{"compound": "Au1 Ba1 Mg2", "space_group": "R3m", "method": "AM05", "remark": "doubtful: it includes the strain energy of another functional's geometry", "E_form [eV atom⁻¹]": -0.36}
{"compound": "silver tetracyanoborate", "space_group": "P-43m", "system": "platinum substituting for boron (PtB), 1 in 4", "method": "r2SCAN", "average bond length at the dopant site (4 nearest neighbors) [Å]": 1.972, "relative change in volume per atom [%]": -6.593}